With r2SCAN, we obtain for CdHg4Se2Te3 (space group C2/m) (at 6 GPa) a unit-cell parameter a of 13.57 Å, a lattice constant b of 4.072 Å, a lattice constant c of 10.06 Å, a density ρ of 9.913 g/cm^3, an avg. NN distance rNN of 2.844 Å and a shortest Cd–neighbor distance in the first coordination shell of 2.845 Å. With r2SCAN+D3(BJ), we obtain for Hf2TiTe6 (space group C2/m) (-1% biaxial strain in the (100) plane) a unit-cell parameter a of 17.97 Å, a lattice constant b of 3.859 Å, a lattice constant c of 8.195 Å, a density ρ of 7.180 g/cm^3, an avg. NN distance rNN of 2.821 Å and a shortest Ti–neighbor distance in the first coordination shell of 2.790 Å. With HSE06, we obtain for Li2ZnBr2I2 (space group P1) (-1% uniaxial strain along [010]) a unit-cell parameter a of 5.990 Å, a lattice constant b of 6.004 Å, a lattice constant c of 7.411 Å, a density ρ of 3.671 g/cm^3, an avg. NN distance rNN of 2.526 Å and a shortest Br–neighbor distance in the first coordination shell of 2.456 Å. Calculations on RhNiAgAl3 (space group Amm2) with r2SCAN yield a unit-cell parameter a of 2.969 Å, a lattice constant b of 4.276 Å, a lattice constant c of 12.87 Å, a density ρ of 7.120 g/cm^3 and an avg. NN distance rNN of 2.530 Å. With HSE06, we obtain for Zr2Pt2GaBi (space group I-42d) (+1% biaxial strain in the (110) plane) a unit-cell parameter a of 6.344 Å, a lattice constant c of 12.76 Å, a density ρ of 11.01 g/cm^3, an avg. NN distance rNN of 2.683 Å, a shortest Zr–neighbor distance in the first coordination shell of 2.649 Å and a d_max from Zr to its first coordination shell of 3.296 Å. Calculations on Al2GeSe (space group I-42d) (-2.4% biaxial strain in the (001) plane) with HSE06 yield a unit-cell parameter a of 5.588 Å, a lattice constant c of 11.83 Å, a density ρ of 3.695 g/cm^3, an avg. NN distance rNN of 2.443 Å, a shortest Ge–neighbor distance in the first coordination shell of 2.417 Å and a d_max from Ge to its first coordination shell of 2.417 Å. Calculations on Ta3V2Ni (space group Cmmm) with r2SCAN yield a unit-cell parameter a of 4.510 Å, a lattice constant b of 12.82 Å, a lattice constant c of 3.155 Å, a density ρ of 12.81 g/cm^3 and an avg. NN distance rNN of 2.649 Å. With r2SCAN, we obtain for Nb4W2Mo3 (space group P-3m1) (-0.5% biaxial strain in the (0001) plane) a unit-cell parameter a of 4.520 Å, a lattice constant c of 8.438 Å, a density ρ of 11.42 g/cm^3, an avg. NN distance rNN of 2.744 Å, a shortest W–neighbor distance in the first coordination shell of 2.720 Å and a d_max from W to its first coordination shell of 2.850 Å. Calculations on KOsOCl4 (space group C2/m) (+0.8% uniaxial strain along [010]) with r2SCAN+D3(BJ) yield a unit-cell parameter a of 12.11 Å, a lattice constant b of 3.736 Å, a lattice constant c of 7.202 Å, a density ρ of 4.158 g/cm^3, an avg. NN distance rNN of 2.320 Å and a shortest O–neighbor distance in the first coordination shell of 1.868 Å. With r2SCAN, we obtain for TaMoCo3Ni3 (space group Amm2) a unit-cell parameter a of 4.121 Å, a lattice constant b of 5.108 Å, a lattice constant c of 8.782 Å, a density ρ of 11.31 g/cm^3 and an avg. NN distance rNN of 2.472 Å. Calculations on FeTi2S4 (space group Fd-3m) with PBEsol yield a unit-cell parameter a of 9.862 Å, a density ρ of 3.876 g/cm^3, an avg. NN distance rNN of 2.258 Å, a shortest Fe–neighbor distance in the first coordination shell of 2.187 Å and a d_max from Fe to its first coordination shell of 2.188 Å. Experimentally, FeTi2S4 (heideite, C2/m) has a density of 3.95 g/cm³. Calculations on Sn3Ge2Si7 (space group P3m1) (-2% biaxial strain in the (11-20) plane) with r2SCAN yield a unit-cell parameter a of 4.028 Å, a lattice constant c of 19.60 Å, a density ρ of 4.146 g/cm^3, an avg. NN distance rNN of 2.400 Å, a shortest Si–neighbor distance in the first coordination shell of 2.311 Å and a d_max from Si to its first coordination shell of 2.565 Å.